DFT results

[DFT-PBEsol] Ni₉La₂Si (#65), neutral La vacancy defect (Vac_La), 36 atoms per supercell: density of states within about 0.4 eV of the Fermi level = 1.143 states/eV per atom
[hybrid DFT (HSE06)] Au₂Sc₃Mg(110) (#123), 9.7 Å thick: calculated band gap = 0.00 eV
[DFT (r2SCAN)] Mo₂Ti₃Si₃C₈ (#156), Ga dopant on a Si site (Ga_Si) (site 1 of 3), dopant: Ga, 16.7%: density of states within about 0.4 eV of the Fermi level = 0.322 states/eV per atom
[DFT (LDA)] Ge₄SSe₂Te (#6), isolated sheet, 3 ML (remark: doubtful): ionization potential = 4.73 eV
[r²SCAN+rVV10] MoRh3Zn2 (P4/mmm), (110) surface, 6.0 Å film: surface energy = 2.58 J/m²
[DFT (LDA)] CuNa₂CsO₂ (#139), neutral Cs vacancy defect (Vac_Cs), 30-atom host supercell, chemical potentials taken from the elemental phases (remark: doubtful: it includes the strain energy of another functional's geometry): defect formation energy = 1.87 eV
[HISS+SOC] NbTa₂P₃, (101̄0)-oriented slab, ~10 Å slab cut parallel to the {11-20} planes of the hexagonal parent structure: calculated band gap = 0.00 eV
[DFT (r2SCAN)] Ta6CrRu (I4/mmm), (100) surface, 8.9 Å film: work function = 4.66 eV
[hybrid DFT (HSE06)] chalcopyrite AlAgS₂, Ge dopant on a S site (Ge_S), substituted fraction x = 1/16: calculated gap between filled and empty levels = 1.139 eV
[MEAM (force field)] CuNi₅ (#123): volume = 11.1 Å³ per atom
[DFT (r2SCAN)] Ir₄Sr₂GeSb₃ (#115), neutral antisite Ge on the Ir sublattice (Ge_Ir) (site 3 of 3), 30 atoms per supercell: density of states within about 0.4 eV of the Fermi level = 0.503 states/eV per atom
[rVV10] VSiTe (#129), Se dopant on a Te site (Se_Te), substituted fraction x = 1/8: substitution energy = -0.49 eV
[r²SCAN+SOC] CdInSbS (R3m), (11-20) surface, 8.8 Å film: ionization potential = 5.27 eV
[DFT-PBEsol] AlBaSiF(100) (#129), 8.4 Å thick: electron affinity = 3.40 eV
[r²SCAN+D3(BJ)-ATM] SnAu2F8 (P-1), sheet, 2 layers: mean electron mass = 2.50 electron masses
[PET-MAD-S 1.6 (machine-learned potential)] NbRh2Zn (I4/mmm) (remark: doubtful: it relaxed to a cell whose proportions differ from the given one's by over 8%): volume = 14.7 Å³ per atom
[hybrid DFT (HSE06)] Ga₈Sr₃ (#2), neutral Sr vacancy defect (Vac_Sr) (14-fold site), 44 atoms per supercell: density of states within about 0.4 eV of the Fermi level = 0.328 states/eV per atom
[HISS+SOC] ordered Ba₀.₅Sr₀.₂₅Ca₀.₂₅(110) (#99), 6.8 Å thick (remark: doubtful: it includes the strain energy of another functional's geometry): surface energy = 0.35 J/m²
[hybrid DFT (HSE06)] MgH₄O₂At₂ (#12), neutral O vacancy defect (Vac_O), 36 atoms per supercell: calculated widest gap near the Fermi level = 3.638 eV, calculated gap between filled and empty levels = 3.638 eV
[DFT (LDA)] Te (Pm-3m): density of states within about 0.2 eV of the Fermi level = 0.567 states/eV per atom, mean Fermi velocity = 15.60 10⁵ m/s
[PET-OMat-S (machine-learned potential)] fluorite-type PtAl2 (Fm-3m), Si substituting for Pt, 1 in 8: substitution energy = 2.09 eV
[TASK] TaTiCrC₃ (#8): density of states within about 0.4 eV of the Fermi level = 0.197 states/eV per atom, largest spin moment on one atom = 2.239 μB
[DFT (r2SCAN)] Sc₇NaC₆ (#1), middle impurity pair (remark: doubtful: it includes the strain energy of another functional's geometry): interaction energy of the pair (negative for attraction) = 0.169 eV
[r²SCAN+SOC] Ti₂HfB₄ (#71), Zr dopant on a Ti site (Zr_Ti), substituted fraction x = 1/10 (remark: doubtful: it includes the strain energy of another functional's geometry): substitution energy = 0.63 eV
[DFT (r2SCAN)] OsLi₂Cl₆ (#148), isolated sheet, 1-layer slab: net moment = 0.22 μB per atom
[BEEF-vdW] Ag₃Ir₄ (#69): density of states within about 0.4 eV of the Fermi level = 0.756 states/eV per atom
[TASK] GeSi2 (P2/m): calculated widest gap near the Fermi level = 1.009 eV, calculated gap between filled and empty levels = 1.009 eV
[DFT (r2SCAN)] chalcopyrite InCuS₂, Se dopant on a Cu site (Se_Cu), substituted fraction x = 1/8: substitution energy = 2.46 eV
[r²SCAN-L] Rh₂Sr(101̄0) (#194), 14.0 Å thick: density of states within about 0.2 eV of the Fermi level = 1.136 states/eV per atom
[DFT-PBEsol] Ti4FeZn (P4/mmm), (101) surface, 11.3 Å film: mean distance to the nearest neighbour = 2.572 Å, distance between the film's outermost nuclei = 10.35 Å, shortest distance between two atoms = 2.255 Å
[r²SCAN+D3(BJ)] TaZrHf₃S₆Se₄ (#8): density = 6.368 g/cm³, mean distance to the nearest neighbour = 2.542 Å, lattice constant a = 31.40 Å, lattice constant b = 3.618 Å, lattice constant c = 6.041 Å, β of the conventional cell = 90.47 °
[DFT (r2SCAN)] Ca4InSb (P4/mmm), (101) surface, 8.6 Å film: surface energy = 0.48 J/m²